Computed values

[HSE06] amorphous Al2O3, V on Al's site, mean over sites (remark: this method missed its lab check; a learned potential made the glass): vertical trap level above the valence band edge for q = -1 → 0 = 3.21 eV, energy separation from the vertical -1 → 0 level up to the conduction band edge = 2.25 eV
[HSE06] amorphous O₀.₅₇₁₄Al₀.₂₈₅₇Mg₀.₁₄₂₉, Ti_Mg, mean value for the sites sampled (remark: this method missed its lab check; a learned potential made the glass; only 2 of 6 sites gave a value): vertical trap level above the valence band edge for q = +1 → 0 = 5.66 eV, energy separation from the vertical +1 → 0 level up to the conduction band edge = -0.41 eV